Relaxed structures from a DFT study of Cr on Si's site at the Lomer edge dislocation in Si (Fd-3m)

They can include metastable forms and reference structures, such as a clean host or a free molecule. Learned potentials proposed many of the starting structures, and made any amorphous part.

The defect in the dipole's cell (CrSi559, charge +1, net moment 3 μB), relaxed in r2SCAN:
560
Lattice="19.118 -19.3038 -1.9265 19.1181 19.3038 1.9234 0 0 15.3992" pbc="T T T"
Si 19.136 -17.24 -0.002
Si 21.176 -15.865 -0.002
Si 17.301 -15.843 -0.002
Si 15.878 -11.682 -0.001
Si 19.614 -11.741 -0.002
Si 23.461 -11.732 -0.002
Si 12.084 -11.602 -0.001
Si 25.445 -10.37 -0.002
Si 10.186 -10.288 -0.001
Si 14.013 -10.326 -0.001
Si 17.77 -10.32 -0.002
Si 21.542 -10.347 -0.002
Si 8.274 -6.462 0
Si 12.115 -6.465 -0.001
Si 15.818 -6.318 -0.001
Si 19.532 -6.191 -0.002
Si 23.401 -6.163 -0.001
Si 27.357 -6.037 -0.003
Si 31.283 -6.039 -0.003
Si 10.196 -5.23 -0.001
Si 6.493 -5.012 0
Si 13.9 -5.018 -0.001
Si 17.575 -4.822 -0.001
Si 21.401 -4.802 -0.002
Si 25.299 -4.738 -0.002
Si 33.342 -4.743 -0.004
Si 29.321 -4.576 -0.004
Si 9.008 -1.234 -0.001
Si 11.391 -1.237 0
Si 5.409 -0.757 0.001
Si 14.992 -0.759 0
Si 1.535 -0.702 0.002
Si 18.874 -0.703 0.003
Si 35.902 -0.665 -0.001
Si 22.766 -0.643 0.02
Si 31.982 -0.563 -0.008
Si 26.718 -0.523 0
Si 18.839 -18.59 1.924
Si 17.545 -14.489 1.919
Si 21.376 -14.495 1.921
Si 19.507 -13.111 1.92
Si 23.384 -13.136 1.921
Si 15.791 -12.998 1.918
Si 10.192 -9.004 1.922
Si 14.029 -9.03 1.918
Si 17.776 -8.983 1.922
Si 21.547 -8.954 1.922
Si 25.449 -8.934 1.922
Si 29.316 -8.929 1.922
Si 8.263 -7.736 1.924
Si 12.123 -7.741 1.922
Si 15.877 -7.637 1.922
Si 19.624 -7.56 1.922
Si 23.47 -7.568 1.922
Si 27.379 -7.486 1.922
Si 10.197 -3.985 1.924
Si 6.587 -3.711 1.925
Si 13.81 -3.716 1.924
Si 17.393 -3.462 1.923
Si 21.226 -3.431 1.923
Si 25.178 -3.337 1.922
Si 33.473 -3.349 1.923
Si 29.34 -3.117 1.922
Si 8.511 -2.468 1.924
Si 11.888 -2.472 1.924
Si 4.987 -2.091 1.925
Si 15.41 -2.095 1.923
Si 19.207 -2.055 1.923
Si 23.077 -2.022 1.923
Si 35.572 -2.02 1.922
Si 27.09 -1.898 1.922
Si 31.581 -1.9 1.923
Cr 26.822 1.56 1.922
Si 7.933 1.901 1.924
Si 12.468 1.899 1.924
Si 3.911 2.029 1.925
Si 16.498 2.027 1.924
Si 20.41 2.065 1.924
Si 34.39 2.108 1.922
Si 24.289 2.198 1.923
Si 30.76 2.511 1.923
Si 10.198 3.114 1.924
Si 6.029 3.347 1.924
Si 14.371 3.345 1.924
Si 18.352 3.444 1.924
Si 22.216 3.517 1.924
Si 28.653 3.584 1.924
Si 32.75 3.724 1.922
Si 25.994 3.878 1.924
Si 8.256 7.483 1.924
Si 12.135 7.482 1.924
Si 16.044 7.57 1.924
Si 19.886 7.571 1.924
Si 23.615 7.642 1.923
Si 27.373 7.753 1.923
Si 10.195 8.925 1.924
Si 14.061 8.933 1.924
Si 17.959 8.961 1.924
Si 21.724 8.999 1.923
Si 25.458 9.026 1.923
Si 23.683 13.005 1.923
Si 16.117 13.136 1.924
Si 19.979 13.115 1.924
Si 18.114 14.501 1.923
Si 21.929 14.496 1.924
Si 29.169 5.066 3.735
Si 19.19 -17.246 3.848
Si 21.208 -15.864 3.847
Si 17.379 -15.842 3.848
Si 15.873 -11.685 3.842
Si 19.613 -11.741 3.845
Si 23.461 -11.733 3.846
Si 12.063 -11.63 3.799
Si 25.445 -10.37 3.846
Si 13.996 -10.345 3.821
Si 17.767 -10.322 3.845
Si 21.541 -10.347 3.845
Si 8.275 -6.463 3.85
Si 12.116 -6.467 3.847
Si 15.819 -6.318 3.845
Si 19.532 -6.191 3.847
Si 23.401 -6.163 3.846
Si 27.357 -6.037 3.847
Si 31.283 -6.04 3.848
Si 10.197 -5.231 3.849
Si 6.493 -5.013 3.849
Si 13.9 -5.019 3.847
Si 17.575 -4.822 3.846
Si 21.401 -4.803 3.847
Si 25.299 -4.738 3.846
Si 33.342 -4.743 3.849
Si 29.321 -4.576 3.849
Si 9.008 -1.235 3.849
Si 11.392 -1.238 3.849
Si 5.409 -0.757 3.849
Si 14.992 -0.76 3.846
Si 1.535 -0.702 3.848
Si 18.872 -0.705 3.845
Si 35.902 -0.665 3.845
Si 22.766 -0.644 3.826
Si 26.718 -0.522 3.844
Si 12.854 0.548 3.849
Si 7.545 0.55 3.849
Si 3.598 0.673 3.85
Si 16.805 0.671 3.848
Si 20.692 0.715 3.849
Si 24.593 0.796 3.848
Si 10.196 4.574 3.849
Si 6.162 4.743 3.848
Si 14.229 4.741 3.849
Si 18.128 4.809 3.848
Si 32.976 5.016 3.839
Si 8.229 6.035 3.848
Si 12.161 6.034 3.848
Si 16.12 6.167 3.848
Si 19.983 6.205 3.847
Si 23.68 6.335 3.848
Si 31.11 6.353 3.792
Si 21.727 10.331 3.85
Si 25.457 10.307 3.849
Si 14.063 10.368 3.849
Si 17.961 10.35 3.85
Si 16.041 11.734 3.849
Si 19.88 11.749 3.849
Si 23.614 11.694 3.848
Si 12.135 11.818 3.849
Si 18.295 15.87 3.849
Si 22.119 15.851 3.849
Si 20.308 17.256 3.848
Si 10.199 -10.275 3.853
Si 31.982 -0.563 3.853
Si 34.087 0.759 3.851
Si 30.547 1.235 3.867
Si 28.21 1.274 3.907
Si 21.945 4.834 3.862
Si 25.624 5.074 3.879
Si 27.405 6.508 3.871
Si 18.847 -18.588 5.774
Si 17.573 -14.484 5.772
Si 21.389 -14.493 5.772
Si 19.525 -13.105 5.772
Si 23.392 -13.133 5.772
Si 15.821 -12.989 5.773
Si 10.2 -8.999 5.778
Si 14.022 -9.043 5.751
Si 17.775 -8.985 5.77
Si 21.547 -8.954 5.77
Si 25.448 -8.935 5.771
Si 29.315 -8.93 5.772
Si 8.265 -7.738 5.774
Si 12.129 -7.738 5.774
Si 15.871 -7.646 5.762
Si 19.623 -7.561 5.77
Si 23.469 -7.568 5.77
Si 27.378 -7.486 5.772
Si 10.198 -3.986 5.774
Si 6.587 -3.711 5.774
Si 13.811 -3.716 5.771
Si 17.392 -3.465 5.772
Si 21.231 -3.42 5.763
Si 25.176 -3.331 5.764
Si 33.47 -3.347 5.775
Si 29.333 -3.115 5.773
Si 8.511 -2.469 5.773
Si 11.888 -2.472 5.774
Si 4.987 -2.09 5.774
Si 15.41 -2.094 5.771
Si 19.205 -2.053 5.772
Si 23.081 -1.999 5.764
Si 35.569 -2.017 5.772
Si 27.085 -1.891 5.787
Si 31.576 -1.901 5.78
Si 7.938 1.9 5.774
Si 12.456 1.898 5.773
Si 3.933 2.027 5.774
Si 16.461 2.023 5.773
Si 20.321 2.054 5.774
Si 24.124 2.114 5.78
Si 34.512 2.099 5.773
Si 27.623 2.465 5.814
Si 30.996 2.494 5.783
Si 10.196 3.113 5.773
Si 6.04 3.346 5.774
Si 14.352 3.344 5.774
Si 18.302 3.438 5.773
Si 22.128 3.462 5.776
Si 25.719 3.734 5.779
Si 32.921 3.727 5.773
Si 29.294 3.997 5.766
Si 8.256 7.483 5.773
Si 12.135 7.482 5.773
Si 16.045 7.569 5.773
Si 19.888 7.569 5.775
Si 23.62 7.638 5.779
Si 27.39 7.777 5.791
Si 10.195 8.924 5.773
Si 14.062 8.932 5.773
Si 17.961 8.959 5.774
Si 21.727 8.995 5.774
Si 25.459 9.025 5.775
Si 23.683 13.005 5.773
Si 16.117 13.136 5.775
Si 19.979 13.115 5.775
Si 18.114 14.501 5.774
Si 21.929 14.496 5.774
Si 19.196 -17.245 7.698
Si 21.212 -15.862 7.698
Si 17.387 -15.839 7.698
Si 15.889 -11.676 7.699
Si 19.623 -11.737 7.698
Si 23.466 -11.731 7.697
Si 12.118 -11.559 7.699
Si 25.448 -10.369 7.697
Si 10.196 -10.282 7.699
Si 14.04 -10.297 7.699
Si 17.779 -10.315 7.699
Si 21.548 -10.342 7.698
Si 8.277 -6.464 7.699
Si 12.123 -6.463 7.698
Si 15.81 -6.335 7.697
Si 19.533 -6.19 7.693
Si 23.399 -6.161 7.692
Si 27.355 -6.038 7.696
Si 31.281 -6.039 7.697
Si 10.199 -5.232 7.699
Si 6.495 -5.013 7.698
Si 13.904 -5.016 7.698
Si 17.568 -4.832 7.696
Si 21.401 -4.796 7.691
Si 25.297 -4.736 7.693
Si 33.342 -4.743 7.699
Si 29.318 -4.578 7.699
Si 9.007 -1.237 7.698
Si 11.389 -1.24 7.699
Si 5.411 -0.758 7.699
Si 14.982 -0.763 7.697
Si 1.539 -0.704 7.699
Si 18.853 -0.711 7.698
Si 22.73 -0.661 7.698
Si 35.905 -0.664 7.697
Si 26.669 -0.544 7.707
Si 31.968 -0.544 7.699
Si 12.848 0.548 7.698
Si 7.547 0.55 7.699
Si 3.602 0.674 7.699
Si 16.791 0.67 7.698
Si 20.663 0.71 7.699
Si 24.54 0.769 7.701
Si 34.097 0.768 7.699
Si 28.133 1.231 7.724
Si 30.511 1.244 7.701
Si 10.196 4.573 7.699
Si 6.167 4.744 7.698
Si 14.224 4.741 7.699
Si 18.119 4.809 7.698
Si 21.935 4.822 7.7
Si 25.613 5.038 7.702
Si 33.013 5.028 7.697
Si 29.305 5.238 7.698
Si 8.232 6.036 7.699
Si 12.159 6.035 7.699
Si 16.116 6.168 7.699
Si 19.981 6.199 7.698
Si 23.683 6.319 7.699
Si 27.395 6.485 7.701
Si 31.223 6.469 7.693
Si 17.962 10.349 7.699
Si 21.728 10.329 7.699
Si 25.458 10.307 7.7
Si 14.063 10.367 7.699
Si 16.042 11.733 7.699
Si 19.881 11.747 7.699
Si 23.615 11.693 7.699
Si 12.135 11.817 7.699
Si 18.293 15.873 7.698
Si 22.118 15.853 7.698
Si 20.307 17.258 7.697
Si 18.847 -18.588 9.623
Si 17.573 -14.484 9.624
Si 21.389 -14.493 9.623
Si 19.525 -13.105 9.623
Si 23.392 -13.133 9.623
Si 15.821 -12.989 9.624
Si 10.201 -8.998 9.62
Si 14.024 -9.041 9.646
Si 17.779 -8.98 9.626
Si 21.548 -8.95 9.623
Si 25.448 -8.933 9.623
Si 29.315 -8.929 9.622
Si 8.266 -7.738 9.624
Si 12.13 -7.736 9.623
Si 15.873 -7.643 9.635
Si 19.627 -7.553 9.624
Si 23.471 -7.562 9.623
Si 27.377 -7.485 9.622
Si 10.197 -3.986 9.623
Si 6.586 -3.712 9.624
Si 13.809 -3.718 9.624
Si 17.386 -3.468 9.621
Si 21.22 -3.432 9.622
Si 25.166 -3.345 9.622
Si 33.468 -3.343 9.622
Si 29.323 -3.115 9.622
Si 8.509 -2.47 9.623
Si 11.887 -2.473 9.624
Si 4.987 -2.091 9.624
Si 15.406 -2.096 9.623
Si 19.198 -2.058 9.621
Si 23.063 -2.019 9.622
Si 35.57 -2.018 9.622
Si 27.067 -1.911 9.622
Si 31.573 -1.896 9.622
Si 7.939 1.9 9.624
Si 12.453 1.897 9.623
Si 3.936 2.027 9.624
Si 16.456 2.023 9.623
Si 20.313 2.055 9.623
Si 24.11 2.108 9.623
Si 34.52 2.103 9.621
Si 27.619 2.482 9.622
Si 31.003 2.482 9.623
Si 10.195 3.113 9.624
Si 6.042 3.347 9.624
Si 14.349 3.344 9.624
Si 18.296 3.439 9.623
Si 22.121 3.463 9.623
Si 25.704 3.732 9.623
Si 32.923 3.727 9.622
Si 29.308 3.99 9.623
Si 8.258 7.484 9.624
Si 12.135 7.482 9.624
Si 16.043 7.57 9.624
Si 19.886 7.567 9.623
Si 23.616 7.633 9.623
Si 27.382 7.761 9.623
Si 10.196 8.925 9.624
Si 14.061 8.933 9.624
Si 17.96 8.958 9.624
Si 21.726 8.992 9.623
Si 25.458 9.021 9.623
Si 23.683 13.006 9.622
Si 16.117 13.135 9.625
Si 19.979 13.115 9.623
Si 18.114 14.502 9.623
Si 21.929 14.497 9.623
Si 19.191 -17.246 11.548
Si 21.208 -15.864 11.548
Si 17.379 -15.842 11.548
Si 19.613 -11.74 11.55
Si 23.461 -11.732 11.548
Si 25.445 -10.369 11.548
Si 10.199 -10.274 11.545
Si 21.542 -10.344 11.548
Si 8.275 -6.463 11.549
Si 27.356 -6.037 11.548
Si 31.281 -6.039 11.548
Si 10.197 -5.23 11.549
Si 6.493 -5.012 11.549
Si 33.342 -4.743 11.546
Si 29.318 -4.577 11.546
Si 9.007 -1.237 11.548
Si 11.389 -1.239 11.549
Si 5.411 -0.758 11.549
Si 14.983 -0.762 11.548
Si 1.539 -0.704 11.55
Si 18.852 -0.712 11.547
Si 22.73 -0.661 11.547
Si 35.905 -0.665 11.546
Si 26.669 -0.544 11.537
Si 31.968 -0.544 11.545
Si 12.848 0.548 11.549
Si 7.547 0.55 11.549
Si 3.602 0.674 11.549
Si 16.791 0.67 11.548
Si 20.663 0.709 11.546
Si 24.539 0.769 11.544
Si 34.098 0.768 11.544
Si 28.133 1.232 11.52
Si 30.51 1.244 11.544
Si 10.196 4.573 11.549
Si 6.167 4.744 11.549
Si 14.224 4.741 11.549
Si 18.119 4.809 11.549
Si 21.935 4.821 11.547
Si 25.613 5.038 11.544
Si 33.012 5.028 11.547
Si 29.305 5.238 11.547
Si 8.231 6.036 11.549
Si 12.159 6.035 11.549
Si 16.116 6.168 11.549
Si 19.981 6.199 11.549
Si 23.683 6.319 11.547
Si 27.395 6.485 11.544
Si 17.962 10.349 11.549
Si 21.728 10.33 11.547
Si 25.458 10.307 11.546
Si 14.063 10.368 11.549
Si 16.042 11.733 11.549
Si 19.881 11.748 11.548
Si 23.615 11.694 11.547
Si 12.134 11.817 11.549
Si 18.294 15.871 11.548
Si 22.119 15.852 11.548
Si 20.308 17.257 11.548
Si 15.874 -11.684 11.554
Si 12.062 -11.63 11.598
Si 13.996 -10.344 11.576
Si 17.768 -10.319 11.55
Si 12.116 -6.466 11.551
Si 15.82 -6.316 11.553
Si 19.535 -6.186 11.552
Si 23.4 -6.16 11.552
Si 13.9 -5.018 11.551
Si 17.576 -4.819 11.551
Si 21.403 -4.795 11.553
Si 25.298 -4.735 11.551
Si 31.223 6.469 11.551
Si 27.623 2.464 13.43
Si 18.839 -18.59 13.472
Si 17.545 -14.489 13.476
Si 21.376 -14.494 13.474
Si 19.507 -13.11 13.474
Si 23.383 -13.135 13.473
Si 15.791 -12.997 13.478
Si 10.192 -9.004 13.476
Si 14.029 -9.029 13.479
Si 17.776 -8.982 13.474
Si 21.547 -8.953 13.473
Si 25.448 -8.934 13.473
Si 29.315 -8.929 13.472
Si 8.263 -7.736 13.474
Si 12.123 -7.741 13.475
Si 15.877 -7.637 13.475
Si 19.624 -7.56 13.473
Si 23.469 -7.568 13.474
Si 27.378 -7.486 13.472
Si 10.197 -3.984 13.474
Si 6.586 -3.711 13.474
Si 13.81 -3.715 13.475
Si 17.395 -3.459 13.476
Si 21.232 -3.418 13.482
Si 25.176 -3.33 13.48
Si 33.47 -3.346 13.47
Si 29.332 -3.114 13.471
Si 8.51 -2.468 13.474
Si 11.887 -2.471 13.475
Si 4.987 -2.09 13.475
Si 15.41 -2.093 13.474
Si 19.207 -2.049 13.476
Si 23.081 -1.999 13.481
Si 35.569 -2.016 13.472
Si 27.086 -1.892 13.456
Si 31.576 -1.9 13.465
Si 7.938 1.9 13.474
Si 12.456 1.898 13.474
Si 3.933 2.026 13.475
Si 16.462 2.023 13.474
Si 20.321 2.054 13.472
Si 24.124 2.114 13.466
Si 34.512 2.099 13.47
Si 30.996 2.493 13.463
Si 10.196 3.113 13.474
Si 6.04 3.346 13.474
Si 14.352 3.344 13.474
Si 18.302 3.438 13.474
Si 22.128 3.462 13.471
Si 25.719 3.734 13.467
Si 32.92 3.727 13.471
Si 29.294 3.997 13.48
Si 8.256 7.484 13.474
Si 12.135 7.482 13.474
Si 16.045 7.57 13.474
Si 19.888 7.569 13.472
Si 23.62 7.638 13.467
Si 27.39 7.777 13.455
Si 10.195 8.924 13.474
Si 14.062 8.933 13.474
Si 17.961 8.959 13.474
Si 21.728 8.995 13.472
Si 25.459 9.025 13.471
Si 23.683 13.006 13.472
Si 16.116 13.136 13.473
Si 19.979 13.116 13.473
Si 18.113 14.502 13.473
Si 21.929 14.497 13.473
Si 28.21 1.273 15.337
Si 12.854 0.549 15.399
Si 7.545 0.551 15.399
Si 3.598 0.673 15.399
Si 16.805 0.672 15.398
Si 20.693 0.716 15.398
Si 24.593 0.796 15.398
Si 34.088 0.76 15.392
Si 30.546 1.234 15.378
Si 10.195 4.574 15.399
Si 6.162 4.744 15.399
Si 14.228 4.741 15.399
Si 18.128 4.809 15.399
Si 21.944 4.833 15.385
Si 32.976 5.017 15.405
Si 25.624 5.074 15.367
Si 8.229 6.036 15.399
Si 12.161 6.034 15.399
Si 16.12 6.168 15.4
Si 19.983 6.205 15.4
Si 23.68 6.334 15.398
Si 27.405 6.508 15.375
Si 21.727 10.331 15.396
Si 25.457 10.307 15.397
Si 14.063 10.368 15.399
Si 17.961 10.35 15.398
Si 16.041 11.734 15.398
Si 19.88 11.749 15.398
Si 23.614 11.694 15.397
Si 12.135 11.817 15.398
Si 18.293 15.873 15.399
Si 22.118 15.853 15.399
Si 20.307 17.258 15.399
Si 29.169 5.065 15.511
Si 31.11 6.353 15.452
